gaseous Ti(NMe2)(OH)2, name: (dimethylamido)dihydroxotitanium | binary-encounter-Bethe (BEB) theory on G0W0 levels//ωB97X-D3(BJ) (remark: not checked against measurements) | maximum total electron-impact ionization cross section: 17.2 Å² | energy of the electron-impact ionisation cross-section maximum: 80 eV
gaseous Ru(CO)3(NH3), name: amminetricarbonylruthenium | binary-encounter-Bethe (BEB) theory on G0W0 levels//ωB97X-D3(BJ) (remark: not checked against measurements) | maximum total electron-impact ionization cross section: 19.9 Å² | energy of the electron-impact ionisation cross-section maximum: 82 eV
gaseous NbMe2, name: dimethylniobium | binary-encounter-Bethe (BEB) theory on G0W0 levels//ωB97X-D3(BJ) (remark: not checked against measurements) | maximum total electron-impact ionization cross section: 14.0 Å² | energy of the electron-impact ionisation cross-section maximum: 63 eV
gaseous LuI3, name: lutetium triiodide | binary-encounter-Bethe (BEB) theory on G0W0 levels//ωB97X-D3(BJ) (remark: not checked against measurements) | maximum total electron-impact ionization cross section: 20.5 Å² | energy of the electron-impact ionisation cross-section maximum: 56 eV
gaseous C2HF5, name: pentafluoroethane | binary-encounter-Bethe (BEB) theory on G0W0 levels//ωB97X-D3(BJ) (remark: this method missed its lab check) | maximum total electron-impact ionization cross section: 9.03 Å²
gaseous O2, name: oxygen | binary-encounter-Bethe (BEB) theory on G0W0 levels//ωB97X-D3(BJ) (remark: this method missed its lab check) | maximum total electron-impact ionization cross section: 2.86 Å²
gaseous InCl2(PH3), name: dichloro(phosphine)indium | binary-encounter-Bethe (BEB) theory on G0W0 levels//ωB97X-D3(BJ) (remark: this method missed its lab check) | maximum total electron-impact ionization cross section: 16.6 Å²
gaseous SO2H2, name: dihydridodioxosulfur | binary-encounter-Bethe (BEB) theory on Hartree-Fock orbitals with an ωB97M-V threshold (remark: this method missed its lab check) | maximum total electron-impact ionization cross section: 5.83 Å²
gaseous GeMeBr3, name: tribromo(methyl)germane | binary-encounter-Bethe (BEB) theory on Hartree-Fock orbitals with an ωB97M-V threshold (remark: this method missed its lab check) | maximum total electron-impact ionization cross section: 17.1 Å²
gaseous V(NtBu)Br3, name: tribromo(tert-butylimido)vanadium | binary-encounter-Bethe (BEB) theory on G0W0 levels//ωB97X-D3(BJ) (remark: not checked against measurements) | maximum total electron-impact ionization cross section: 29.5 Å² | energy of the electron-impact ionisation cross-section maximum: 69 eV
gaseous InCl2Br, name: bromodichloroindium | binary-encounter-Bethe (BEB) theory on G0W0 levels//ωB97X-D3(BJ) (remark: this method missed its lab check) | maximum total electron-impact ionization cross section: 14.5 Å²
gaseous Pd(OH)(Me-amd), name: (N,N'-dimethylacetamidinato)(hydroxo)palladium | binary-encounter-Bethe (BEB) theory on G0W0 levels//ωB97X-D3(BJ) (remark: not checked against measurements) | maximum total electron-impact ionization cross section: 24.8 Å² | energy of the electron-impact ionisation cross-section maximum: 78 eV
gaseous TiCl(NMe2), name: chloro(dimethylamido)titanium | binary-encounter-Bethe (BEB) theory on G0W0 levels//ωB97X-D3(BJ) (remark: not checked against measurements) | maximum total electron-impact ionization cross section: 16.6 Å² | energy of the electron-impact ionisation cross-section maximum: 72 eV
gaseous Ca(allyl)2, name: bis(allyl)calcium | binary-encounter-Bethe (BEB) theory on Hartree-Fock orbitals with an ωB97M-V threshold (remark: this method missed its lab check) | maximum total electron-impact ionization cross section: 18.9 Å²
gaseous TaO(OMe), name: methoxooxotantalum | binary-encounter-Bethe (BEB) theory on G0W0 levels//ωB97X-D3(BJ) (remark: not checked against measurements; spin-contaminated) | maximum total electron-impact ionization cross section: 11.8 Å² | energy of the electron-impact ionisation cross-section maximum: 74 eV
gaseous V(NtBu)Cl3, name: (tert-butylimido)trichlorovanadium | binary-encounter-Bethe (BEB) theory on Hartree-Fock orbitals with an ωB97M-V threshold (remark: not checked against measurements; its ionization threshold is unsure) | maximum total electron-impact ionization cross section: 23.4 Å² | energy of the electron-impact ionisation cross-section maximum: 77 eV
gaseous FeS, name: iron monosulfide | binary-encounter-Bethe (BEB) theory on G0W0 levels//ωB97X-D3(BJ) (remark: not checked against measurements) | maximum total electron-impact ionization cross section: 9.09 Å² | energy of the electron-impact ionisation cross-section maximum: 65 eV
gaseous GaH(NH2)2, name: diamidohydridogallium | binary-encounter-Bethe (BEB) theory on Hartree-Fock orbitals with an ωB97M-V threshold (remark: this method missed its lab check) | maximum total electron-impact ionization cross section: 8.42 Å²
gaseous SiCl2(NH2)2, name: diaminodichlorosilane | binary-encounter-Bethe (BEB) theory on Hartree-Fock orbitals with an ωB97M-V threshold (remark: this method missed its lab check) | maximum total electron-impact ionization cross section: 13.5 Å²
gaseous ZnEt2(NMe3), name: diethyl(trimethylamine)zinc | binary-encounter-Bethe (BEB) theory on Hartree-Fock orbitals with an ωB97M-V threshold (remark: this method missed its lab check) | maximum total electron-impact ionization cross section: 24.8 Å²
gaseous CaF2, name: calcium difluoride | binary-encounter-Bethe (BEB) theory on G0W0 levels//ωB97X-D3(BJ) (remark: this method missed its lab check) | maximum total electron-impact ionization cross section: 5.55 Å²
gaseous OsBr4, name: osmium tetrabromide | binary-encounter-Bethe (BEB) theory on G0W0 levels//ωB97X-D3(BJ) (remark: not checked against measurements; a ground state's spin is unsure) | maximum total electron-impact ionization cross section: 23.3 Å² | energy of the electron-impact ionisation cross-section maximum: 62 eV
gaseous InH(OH)2, name: hydridodihydroxoindium | binary-encounter-Bethe (BEB) theory on G0W0 levels//ωB97X-D3(BJ) (remark: this method missed its lab check) | maximum total electron-impact ionization cross section: 8.83 Å²
gaseous InMeCl, name: chloro(methyl)indium | binary-encounter-Bethe (BEB) theory on G0W0 levels//ωB97X-D3(BJ) (remark: this method missed its lab check) | maximum total electron-impact ionization cross section: 11.5 Å²
gaseous TaI2, name: tantalum diiodide | binary-encounter-Bethe (BEB) theory on G0W0 levels//ωB97X-D3(BJ) (remark: not checked against measurements; a ground state's spin is unsure) | maximum total electron-impact ionization cross section: 17.2 Å² | energy of the electron-impact ionisation cross-section maximum: 53 eV
gaseous SbHCl2, name: dichlorohydridoantimony | binary-encounter-Bethe (BEB) theory on G0W0 levels//ωB97X-D3(BJ) (remark: this method missed its lab check) | maximum total electron-impact ionization cross section: 11.9 Å²
gaseous CHFBr, name: bromofluoromethyl radical | binary-encounter-Bethe (BEB) theory on G0W0 levels//ωB97X-D3(BJ) (remark: this method missed its lab check) | maximum total electron-impact ionization cross section: 7.30 Å²
gaseous Si(OH)3(OMe), name: trihydroxy(methoxy)silane | binary-encounter-Bethe (BEB) theory on G0W0 levels//ωB97X-D3(BJ) (remark: this method missed its lab check) | maximum total electron-impact ionization cross section: 13.1 Å²
gaseous SiCl3(dmp), name: trichloro(3-dimethylaminopropyl)silane | binary-encounter-Bethe (BEB) theory on Hartree-Fock orbitals with an ωB97M-V threshold (remark: this method missed its lab check) | maximum total electron-impact ionization cross section: 26.6 Å²
gaseous Mg(SiMe3)Cl, name: chloro(trimethylsilyl)magnesium | binary-encounter-Bethe (BEB) theory on G0W0 levels//ωB97X-D3(BJ) (remark: this method missed its lab check) | maximum total electron-impact ionization cross section: 20.1 Å²
gaseous GaH3(PH3), name: trihydrido(phosphine)gallium | binary-encounter-Bethe (BEB) theory on G0W0 levels//ωB97X-D3(BJ) (remark: this method missed its lab check) | maximum total electron-impact ionization cross section: 9.51 Å²
gaseous SiF4(thf), name: tetrafluoro(tetrahydrofuran)silicon | binary-encounter-Bethe (BEB) theory on Hartree-Fock orbitals with an ωB97M-V threshold (remark: this method missed its lab check) | maximum total electron-impact ionization cross section: 16.0 Å²